Computed values

We ran GGA-PBEsol on the (110) surface of CoPt4Zn (P4/mmm) (3.9 Å film) and found that its magnetic moment is 0.45 μB/atom. When FeCoPt2 (I4/mmm, tetragonal) is calculated with DFT-LDA, the magnetic moment is 1.32 μB/atom. When the (101) facet of Ti5Mn4Cu (P4/mmm, tetragonal) (11.6 Å film) is calculated with SOGGA (remark: doubtful), the magnetic moment is 0.38 μB/atom. We ran GGA-PBEsol on EuZn2Sn2 (P4/nmm) and found that its magnetic moment is 1.39 μB/atom. We ran HISS on the (001) facet of InCrO3 (Pnma, orthorhombic) (5.2 Å film) (remark: not the ground state) and found that its magnetic moment is 0.60 μB/atom. When a film, in (10-10) orientation, of VAl5 (about 13 Å thick ({11-20} on the underlying hexagonal axes), with Tl for the outermost Al) is calculated with GGA-PBEsol, the magnetic moment is 0.13 μB/atom. When the (110) facet of NiCu3 (P4/mmm, tetragonal) (3.5 Å film) is calculated with HSE06 hybrid DFT, the magnetic moment is 0.18 μB/atom. When the (010) surface of Y2Fe2CSn2 (C2/m) (10.1 Å film) is calculated with GGA-PBEsol, the magnetic moment is 0.17 μB/atom. We ran BEEF-vdW on FeCoAu4 (Pm) and found that its magnetic moment is 0.79 μB/atom. We ran r2SCAN meta-GGA on the (001) facet of CoNi5 (P2/m, monoclinic) (12.0 Å film) and found that its magnetic moment is 0.92 μB/atom. When the (0001) facet of Co3Pd (P63/mmc, hexagonal) (8.2 Å film) is calculated with PBEsol+SOC, the magnetic moment is 1.44 μB/atom. When the (10-10) facet of Ti2Co3Ga (P-3m1, trigonal) (10.6 Å film) is calculated with r2SCAN meta-GGA (remark: doubtful), the magnetic moment is 0.38 μB/atom. We ran HSE06 hybrid DFT on the (001) facet of Co8Ga (I4/mmm, tetragonal) (5.2 Å film) (remark: doubtful: the cells may be in different spin or electronic states, so their differences needn't come from the stated change) and found that its magnetic moment is 1.67 μB/atom. We ran r2SCAN meta-GGA on Fe4Zn3 (I4/mmm) and found that its magnetic moment is 1.49 μB/atom. We ran HSE06 hybrid DFT on Zr3Fe2Rh (P4/mmm) and found that its magnetic moment is 0.39 μB/atom. We ran optB88-vdW on the (10-11) facet of Co3Cu2 (R-3m, rhombohedral) (6.4 Å film) and found that its magnetic moment is 0.99 μB/atom. When a film, in (100) orientation, of HfTiV2O8 (about 10 Å thick (on the ordered crystal's own axes)) is calculated with HSE06 hybrid DFT, the magnetic moment is 0.17 μB/atom. We ran r2SCAN meta-GGA on the (11-20) facet of Fe2Co3Ni2 (R3m, rhombohedral) (6.2 Å film) and found that its magnetic moment is 1.88 μB/atom. When the (10-10) facet of CsVI3 (P63/mmc, hexagonal) (6.9 Å film) is calculated with mBEEF (remark: not the ground state), the magnetic moment is 0.60 μB/atom. When the (100) facet of CeCoSb2 (P4/nmm, tetragonal) (4.3 Å film) is calculated with r2SCAN meta-GGA, the magnetic moment is 0.01 μB/atom. We ran r2SCAN meta-GGA on the (110) facet of NiWO4 (nickel tungsten oxide) (P2/c, monoclinic) (3.5 Å film) (remark: not the ground state) and found that its magnetic moment is 0.33 μB/atom. When a (100) film of Cr5Mn (about 13 Å thick ({100} on the underlying cubic axes)) is calculated with BEEF-vdW (remark: doubtful), the magnetic moment is 0.46 μB/atom. When the (10-10) facet of MgZn2-type Mg2Eu (10.8 Å film) is calculated with r2SCAN meta-GGA, the magnetic moment is 2.52 μB/atom. We ran GGA-PBEsol on a (10-10) film of Fe2Ge (about 11 Å thick, with Pt for the outermost Fe) and found that its magnetic moment is 1.19 μB/atom.